| crystal | space group | system | method | computed band gap [eV] | measured |
|---|---|---|---|---|---|
| RhPtMo6 | Pm-3 | - | vdW-DF-C09 | 0.00 | - |
| SrLiBi | P-6m2 | - | GW (G0W0 from r²SCAN) | 0.86 | - |
| FePtNi10 | C2/m | -1.6% uniaxial strain along [010] | MGGAC | 0.00 | - |
| PtK2S2 | Cmc2_1 | - | SCAN0 | 3.37 | - |
| AlB3Sb4 | R3m | - | SCAN+rVV10 | 0.00 | - |
| ordered Cs0.5Rb0.5In0.5Ga0.5O2 | I-4 | under an applied pressure of 6 GPa | DFT-HSE06 | 4.15 | - |
| AlZnSr4 | P4/mmm | using the Ca4ZnAl cell parameters | SCAN | 0.00 | - |
| NiLaP | I4_1md | - | PBEsol+DMFT | 0.00 | - |
| alpha-VBiPbO5 | - | ε_[001] = -0.5%, uniaxial | DFT-HSE06 | 3.97 | - |
| SnZn2S4 | I-42m | - | evGW0@PBEsol | 3.11 | - |
| TiB (titanium monoboride) | P2_1/m | - | PBEsol+DMFT | 0.00 | TiB (Pnma): band gap = 0 eV (a metal, no gap) |
| Zn4PtAu2 | R-3m | - | DFT-HSE06 | 0.00 | - |